- LaIrAl6 (space group P4/mmm), neutral Ir-on-La antisite, 32-atom cell: DFT-PBEsol density of electronic states g(E) within roughly 0.4 eV on either side of the Fermi level 0.450 states/eV per atom
- Sc₃Ni₈In (space group P3m1): hybrid DFT (HSE06) density of electronic states g(E) within roughly 0.4 eV on either side of the Fermi level 0.470 states/eV per atom
- Ta₂Sn₃S₂Se₈ (space group P3m1), neutral missing selenium atom (V(Se)) (site 3 of 8), periodic cell with 45 atoms: optB88-vdW (remark: doubtful: the cells may differ in a second way, such as a distortion that only some of them made, so their differences needn't come from the stated change) density of electronic states g(E) within roughly 0.4 eV on either side of the Fermi level 0.251 states/eV per atom
- CaRhGe3 (space group I4mm), Cd substituting for Ca, 1 in 5: optB88-vdW density of electronic states g(E) within roughly 0.4 eV on either side of the Fermi level 0.374 states/eV per atom
- Ti₄Co (space group I4/m), iron incorporated on the cobalt sublattice (Fe(Co)), 1 of 5 replaced: DFT-PBEsol density of electronic states g(E) within roughly 0.4 eV on either side of the Fermi level 1.300 states/eV per atom
- YScAsSe (space group R3m): mBEEF density of electronic states g(E) within roughly 0.4 eV on either side of the Fermi level 0.459 states/eV per atom
- Hf₂WTiC₄ (space group R3m), oxygen incorporated on the carbon sublattice (O(C)) (next to 3 Hf and 3 W), 1 of 16 replaced: r²SCAN+D3(BJ) density of electronic states g(E) within roughly 0.4 eV on either side of the Fermi level 0.194 states/eV per atom
- Hf₂IrAl₈ (space group P4/mmm), neutral oxygen at an interstitial site (Oᵢ), periodic cell with 33 atoms: DFT-PBEsol density of electronic states g(E) within roughly 0.4 eV on either side of the Fermi level 0.357 states/eV per atom
- Lu4B3C4 (space group P2/m), neutral Lu vacancy (5-fold site), 44-atom cell: hybrid DFT (HSE06) density of electronic states g(E) within roughly 0.4 eV on either side of the Fermi level 0.175 states/eV per atom
- UNi₄Pt (space group R3m): hybrid DFT (HSE06) density of electronic states g(E) within roughly 0.4 eV on either side of the Fermi level 0.598 states/eV per atom
- Zr₄NbC₅ (space group I4/mmm), tungsten incorporated on the zirconium sublattice (W(Zr)) (site 2 of 2), W doping level: 5%: hybrid DFT (HSE06) density of electronic states g(E) within roughly 0.4 eV on either side of the Fermi level 0.186 states/eV per atom
- η-carbide-type Ti₃Cu₃O, silver incorporated on the titanium sublattice (Ag(Ti)), 1 of 12 replaced: hybrid DFT (HSE06) density of electronic states g(E) within roughly 0.4 eV on either side of the Fermi level 0.544 states/eV per atom
- YSi2 (space group P6/mmm), Ru substituting for Si, 1 in 16: vdW-DF2 density of electronic states g(E) within roughly 0.4 eV on either side of the Fermi level 0.426 states/eV per atom
- TiWRu₃Co₃ (space group P4̄m2), magnesium incorporated on the titanium sublattice (Mg(Ti)), 1 of 4 replaced: hybrid DFT (HSE06) density of electronic states g(E) within roughly 0.4 eV on either side of the Fermi level 0.668 states/eV per atom
- RuAuZn2 (space group P4/mmm): DFT-PBEsol density of electronic states g(E) within roughly 0.4 eV on either side of the Fermi level 0.419 states/eV per atom
- Pb₂TiNbO₆ (space group P4/mmm): hybrid DFT (HSE06) density of electronic states g(E) within roughly 0.4 eV on either side of the Fermi level 0.221 states/eV per atom
- WCoGe (space group P31m), tin incorporated on the germanium sublattice (Sn(Ge)) (9-fold site), 1 of 9 replaced: DFT-PBEsol density of electronic states g(E) within roughly 0.4 eV on either side of the Fermi level 1.014 states/eV per atom, spin polarization near the Fermi level -10.17 %, net spin magnetic moment per cell 7.396 Bohr magnetons, maximum atom-resolved spin moment 0.663 Bohr magnetons
- HfPd₁₂In₃ (space group P4/mmm): WC density of electronic states g(E) within roughly 0.4 eV on either side of the Fermi level 0.642 states/eV per atom
- Yb₅Ag₃ (space group Fmmm), neutral nitrogen at an interstitial site (Nᵢ), periodic cell with 32 atoms: DFT-PBEsol (remark: doubtful: the average over energy may be far from the value at the Fermi level itself, and can even change the other way) density of electronic states g(E) within roughly 0.4 eV on either side of the Fermi level 6.528 states/eV per atom
- ordered Zr₃In₀.₇₅Ga₀.₂₅ (space group P4/mmm), neutral missing zirconium atom (V(Zr)) (site 2 of 5), periodic cell with 32 atoms: DFT (r2SCAN) density of electronic states g(E) within roughly 0.4 eV on either side of the Fermi level 0.893 states/eV per atom
- MnIr₂Al₃ (space group P4/mmm), germanium incorporated on the aluminum sublattice (Ge(Al)) (8-fold site), 1 of 12 replaced: DFT (r2SCAN) density of electronic states g(E) within roughly 0.4 eV on either side of the Fermi level 0.270 states/eV per atom, spin polarization near the Fermi level -24.15 %, net spin magnetic moment per cell 10.99 Bohr magnetons, maximum atom-resolved spin moment 3.035 Bohr magnetons
- Ag₂CuSbSe₄ (space group I4̄2m): r²SCAN+D4+SOC density of electronic states g(E) within roughly 0.4 eV on either side of the Fermi level 0.277 states/eV per atom
- FeIr2 (space group P21/m), neutral H interstitial, 24-atom cell: DFT (r2SCAN) density of electronic states g(E) within roughly 0.4 eV on either side of the Fermi level 0.786 states/eV per atom, spin polarization near the Fermi level 0.45 %, net spin magnetic moment per cell 0.113 Bohr magnetons, maximum atom-resolved spin moment 2.966 Bohr magnetons
- NbPt₇ (space group Fmmm): vdW-DF2 density of electronic states g(E) within roughly 0.4 eV on either side of the Fermi level 0.905 states/eV per atom